| crystal | case | theory | remark | defect level (0/-2) above EV of a-InGaZnO₄ [eV] |
|---|---|---|---|---|
| extra O atom at an interstitial site near the amorphous SiO₂/amorphous InGaZnO₄ interface | a-InGaZnO₄, distance to interface 1: 5.7 Å, bonded neighbors at q = +2: 1 In, 1 O, 1 Zn, at q = -2: 2 Ga, 1 In, 1 Zn | TASK | one site in one model; the glass itself may hold the carrier; includes a wider rearrangement of the stack; the defect moves or rebonds away from this site; not converged with the cell's size; its depth differs with its charge; the same calculation in HSE06 missed its lab check | 0.92 |